Calculated properties

V₂AlC MAX phase [P6₃/mmc], [112̄0] axis strained by -3%, remaining dimensions unchanged | r²SCAN | mean distance to the nearest neighbour: 2.167 Å | shortest distance from C to its first shell of neighbours: 1.989 Å | longest distance from C to its first shell of neighbours: 2.009 Å
GaAlO₂ [R3̄m], uniaxial strain ε = +2.4% along [11̄00] | rev-vdW-DF2 | volume: 10.8 Å³ per atom